formula, system, theory, remark, result
adlayer of chd on Rh(100), "1.82 nm² cell, chd: 1,3-cyclohexadiene", optB88-vdW//rev-vdW-DF2, not checked against measurements, mean adsorption energy per adsorbate (negative if bound) (0.6 per nm²) -2.61 eV; mean adsorption energy per adsorbate (negative if bound) (1.7 per nm²) -2.50 eV; mean adsorption energy per adsorbate (negative if bound) (2.2 per nm²) -2.44 eV; mean adsorption energy per adsorbate (negative if bound) (2.8 per nm²) -2.27 eV
NH3* on Ir(100), 1.19 nm² cell, optB88-vdW//rev-vdW-DF2, "at best metastable in rev-vdW-DF2; a forced packing, past saturation", mean adsorption energy per adsorbate (negative if bound) (8.4 per nm²) -0.51 eV
an adlayer of N(CH3)3 on Al/Cu-terminated θ-CuAl2(101), 1.41 nm² cell, optB88-vdW//rev-vdW-DF2, not checked against measurements, mean adsorption energy per adsorbate (negative if bound) (0.7 per nm²) -1.10 eV; mean adsorption energy per adsorbate (negative if bound) (1.4 per nm²) -1.02 eV; mean adsorption energy per adsorbate (negative if bound) (2.1 per nm²) -0.92 eV; mean adsorption energy per adsorbate (negative if bound) (2.8 per nm²) -0.87 eV
an adlayer of NO on Al-terminated NiAl(100), 1.0 nm² cell, rev-vdW-DF2, not checked against measurements; the surface itself rearranges; at best metastable in rev-vdW-DF2, mean adsorption energy per adsorbate (negative if bound) (11.0 per nm²) -3.33 eV